Compound	Symmetry	Method	Result
monoclinic Tl2PbNi2O6	#12	r2SCAN+U	avg. Bader vol. (Tl) 20.4 Å³; avg. Bader vol. (Pb) 13.9 Å³; avg. Bader vol. (Ni) 9.0 Å³; avg. Bader vol. (O) 12.8 Å³
monoclinic C2H14N2O16P4Sc2	#13	r2SCAN+rVV10	avg. Bader vol. (N) 11.9 Å³; avg. Bader vol. (H) 3.0 Å³; avg. Bader vol. (Sc) 8.3 Å³; avg. Bader vol. (C) 7.8 Å³; avg. Bader vol. (P) 2.8 Å³; avg. Bader vol. (O) 15.9 Å³